First-principles data

Formula	Space group	Method	Result
BaCuO$_4$	P-1	r²SCAN	mean atoms-in-molecules (AIM) basin volume for Ba 25.1 Å³; mean atoms-in-molecules (AIM) basin volume for Cu 10.5 Å³; mean atoms-in-molecules (AIM) basin volume for O 13.5 Å³
Sr$_6$PtC$_2$N$_7$	P2$_1$2$_1$2	r²SCAN	mean atoms-in-molecules (AIM) basin volume for Sr 18.3 Å³; mean atoms-in-molecules (AIM) basin volume for Pt 29.0 Å³; mean atoms-in-molecules (AIM) basin volume for C 6.3 Å³; mean atoms-in-molecules (AIM) basin volume for N 18.6 Å³
Sc3Ru3SiP2	P-62m	r²SCAN	mean atoms-in-molecules (AIM) basin volume for Sc 9.8 Å³; mean atoms-in-molecules (AIM) basin volume for Ru 18.6 Å³; mean atoms-in-molecules (AIM) basin volume for Si 11.8 Å³; mean atoms-in-molecules (AIM) basin volume for P 19.3 Å³
beta-calcium tetraborate	-	r²SCAN	mean atoms-in-molecules (AIM) basin volume for Ca 12.1 Å³; mean atoms-in-molecules (AIM) basin volume for B 1.1 Å³; mean atoms-in-molecules (AIM) basin volume for O 11.5 Å³
Fe$_3$VNb$_2$	P6$_3$/mmc	r²SCAN	mean atoms-in-molecules (AIM) basin volume for Nb 15.5 Å³; mean atoms-in-molecules (AIM) basin volume for V 11.5 Å³; mean atoms-in-molecules (AIM) basin volume for Fe 13.7 Å³
YLa$_2$Te$_4$	I-42d	r²SCAN+rVV10	mean atoms-in-molecules (AIM) basin volume for La 23.1 Å³; mean atoms-in-molecules (AIM) basin volume for Y 17.2 Å³; mean atoms-in-molecules (AIM) basin volume for Te 38.4 Å³
Ru$_5$MnZr$_2$B$_2$	P4/mbm	r²SCAN	mean atoms-in-molecules (AIM) basin volume for Zr 12.2 Å³; mean atoms-in-molecules (AIM) basin volume for Mn 10.9 Å³; mean atoms-in-molecules (AIM) basin volume for Ru 16.4 Å³; mean atoms-in-molecules (AIM) basin volume for B 7.8 Å³
Cs2NiO2	I4/mmm	r²SCAN+U+rVV10	mean atoms-in-molecules (AIM) basin volume for Cs 35.3 Å³; mean atoms-in-molecules (AIM) basin volume for Ni 21.6 Å³; mean atoms-in-molecules (AIM) basin volume for O 17.7 Å³
Mo$_2$NaO$_2$Cl$_6$	C2/m	r²SCAN+U+rVV10	mean atoms-in-molecules (AIM) basin volume for Na 10.0 Å³; mean atoms-in-molecules (AIM) basin volume for Mo 11.3 Å³; mean atoms-in-molecules (AIM) basin volume for O 13.7 Å³; mean atoms-in-molecules (AIM) basin volume for Cl 28.7 Å³
HfZr3BN3	Pm-3m	r²SCAN	mean atoms-in-molecules (AIM) basin volume for Hf 11.7 Å³; mean atoms-in-molecules (AIM) basin volume for Zr 11.7 Å³; mean atoms-in-molecules (AIM) basin volume for B 14.4 Å³; mean atoms-in-molecules (AIM) basin volume for N 12.9 Å³
Nb$_2$Zr	P6$_3$/mmc	r²SCAN	mean atoms-in-molecules (AIM) basin volume for Zr 17.1 Å³; mean atoms-in-molecules (AIM) basin volume for Nb 21.5 Å³
KBPO4F	Cc	r²SCAN	mean atoms-in-molecules (AIM) basin volume for K 19.6 Å³; mean atoms-in-molecules (AIM) basin volume for B 1.1 Å³; mean atoms-in-molecules (AIM) basin volume for P 2.8 Å³; mean atoms-in-molecules (AIM) basin volume for O 15.8 Å³; mean atoms-in-molecules (AIM) basin volume for F 15.1 Å³
IrAgGa4	Cmmm	r²SCAN	mean atoms-in-molecules (AIM) basin volume for Ir 20.2 Å³; mean atoms-in-molecules (AIM) basin volume for Ag 19.1 Å³; mean atoms-in-molecules (AIM) basin volume for Ga 16.4 Å³
La3BeAlS7	P63	r²SCAN	mean atoms-in-molecules (AIM) basin volume for La 21.1 Å³; mean atoms-in-molecules (AIM) basin volume for Be 2.0 Å³; mean atoms-in-molecules (AIM) basin volume for Al 4.6 Å³; mean atoms-in-molecules (AIM) basin volume for S 28.5 Å³
RhMg$_3$Sc$_4$	P4/mmm	r²SCAN	mean atoms-in-molecules (AIM) basin volume for Sc 16.1 Å³; mean atoms-in-molecules (AIM) basin volume for Mg 25.3 Å³; mean atoms-in-molecules (AIM) basin volume for Rh 32.1 Å³
Pt$_3$MgO$_8$	R-3m	r²SCAN+rVV10	mean atoms-in-molecules (AIM) basin volume for Mg 4.8 Å³; mean atoms-in-molecules (AIM) basin volume for Pt 12.3 Å³; mean atoms-in-molecules (AIM) basin volume for O 12.2 Å³
Zr5GaBi3	P63/mcm	r²SCAN	mean atoms-in-molecules (AIM) basin volume for Zr 17.3 Å³; mean atoms-in-molecules (AIM) basin volume for Ga 21.4 Å³; mean atoms-in-molecules (AIM) basin volume for Bi 30.9 Å³
Sn$_4$Pt	Ccce	r²SCAN	mean atoms-in-molecules (AIM) basin volume for Pt 23.8 Å³; mean atoms-in-molecules (AIM) basin volume for Sn 24.0 Å³
Y2Pt5Cu5	Pmmm	r²SCAN	mean atoms-in-molecules (AIM) basin volume for Y 14.8 Å³; mean atoms-in-molecules (AIM) basin volume for Pt 19.9 Å³; mean atoms-in-molecules (AIM) basin volume for Cu 13.2 Å³
Tb2Ti2O7	Fd-3m	r²SCAN	mean atoms-in-molecules (AIM) basin volume for Tb 13.5 Å³; mean atoms-in-molecules (AIM) basin volume for Ti 6.8 Å³; mean atoms-in-molecules (AIM) basin volume for O 12.7 Å³
Ni3Sn-type Pt$_3$U	-	r²SCAN	mean atoms-in-molecules (AIM) basin volume for U 16.7 Å³; mean atoms-in-molecules (AIM) basin volume for Pt 18.2 Å³
CaLa2P2	P4/mbm	r²SCAN+rVV10	mean atoms-in-molecules (AIM) basin volume for Ca 15.7 Å³; mean atoms-in-molecules (AIM) basin volume for La 24.3 Å³; mean atoms-in-molecules (AIM) basin volume for P 30.3 Å³
C$_{11}$H$_9$AgClN$_3$S	P-1	r²SCAN+rVV10	mean atoms-in-molecules (AIM) basin volume for Ag 23.9 Å³; mean atoms-in-molecules (AIM) basin volume for C 10.0 Å³; mean atoms-in-molecules (AIM) basin volume for N 12.8 Å³; mean atoms-in-molecules (AIM) basin volume for H 6.4 Å³; mean atoms-in-molecules (AIM) basin volume for S 22.9 Å³; mean atoms-in-molecules (AIM) basin volume for Cl 32.1 Å³
Bi$_3$AsO$_7$	P-1	r²SCAN	mean atoms-in-molecules (AIM) basin volume for Bi 19.1 Å³; mean atoms-in-molecules (AIM) basin volume for As 6.2 Å³; mean atoms-in-molecules (AIM) basin volume for O 13.3 Å³